Computed values

formula  space group  functional  remark  calculated band gap [eV]
PSe2S3F  P1  BEEF-vdW  doubtful: it relaxed to a cell whose proportions differ from the given one's by over 8%  1.47